Simulation summary

orthorhombic Ag<sub>3</sub>As (space group Pmm2, No. 25), +2% biaxial (001) strain at constant perpendicular cell length
functional: rev-vdW-DF2
density of states within about 0.2 eV of the Fermi level: 0.319 states/eV per atom
mean Fermi velocity: 6.989 10⁵ m/s
energy relative to the unstrained cell: 8.460 meV/atom
mean in-plane stress, positive in tension: 3.512 GPa